With PBE0-D3(BJ), we obtain for the gas-phase reaction BiHCl2 → BiCl2 + H a Bi-H bond length to the leaving ligand in the reactant of 1.797 Å, a Wiberg-Mayer bond order to the leaving group (total) of 0.94, a relaxed force constant (1/compliance constant) of the scissile bond of 192 N/m, a net charge on the dissociating ligand in the undissociated reactant from Bader analysis of -0.28 e and a De (frozen fragment geometries) of 242 kJ mol⁻¹.